C14H12Br4 (P-1), at 1.5 GPa | r2SCAN+D3(BJ)-ATM | mh* (harmonic average over directions) 1.301 mₑ
CuPt₄CoRu₂ (P4/mmm, No. 123), -1% biaxial strain in the (001) plane | PBEsol | lattice parameter along the a axis 3.751 Å | length of lattice vector c 7.722 Å | density 16.89 g/cm³ | mean nearest-neighbor separation 2.652 Å | minimum first-shell distance around Co 2.652 Å | longest Co bond length in the first coordination shell 2.676 Å
ordered In₀.₂Al₀.₈As₀.₂P₀.₂Sb₀.₆ (P1, No. 1), P1 order with 80% unlike pairs | PBEsol (remark: doubtful) | mh* (harmonic average over directions) 0.181 mₑ
Re₂HfS₃Se₂Te (Cm, No. 8), -2.4% biaxial strain in the (001) plane | r2SCAN+rVV10 | theoretical smallest direct gap 1.034 eV
WMo2S2Se2Te2 (P3m1), -2% biaxial strain in the (0001) plane | rVV10 | average volume per atom 21.9 Å^3/atom
Ni₂MnZr₂ (Immm, No. 71) | PBEsol | DOS near EF (about ±0.2 eV) 1.224 states/eV per atom | spin polarisation in the vicinity of the Fermi level -6.33 % | max. atomic spin moment ms 2.525 Bohr magnetons
SnIn₇Ba₂ (P4̄m2, No. 115), -1.5% uniaxial strain along [110] | BLYP (remark: doubtful) | DOS near EF (about ±0.2 eV) 0.288 states/eV per atom
CrWSi₃C₅ (P3m1, No. 156) | GAM | DOS near EF (about ±0.2 eV) 0.248 states/eV per atom | spin polarisation in the vicinity of the Fermi level -0.20 % | max. atomic spin moment ms 2.356 Bohr magnetons